Task: estimate the GGA-PBE result for W2TeO9 (Cmmm).
Answer: calculated band gap Eg 0.63 eV